Li3AuO3 (space group P42/mnm)
functional: r2SCAN meta-GGA
elastic stiffness C11: 128 GPa
elastic stiffness C12: 54.2 GPa
elastic stiffness C13: 63.9 GPa
elastic stiffness C33: 119 GPa
elastic stiffness C44: 32.7 GPa
elastic stiffness C66: 50.7 GPa

Ag2ScGaS4 (space group I-4)
functional: r2SCAN meta-GGA
elastic stiffness C16: 0.0 GPa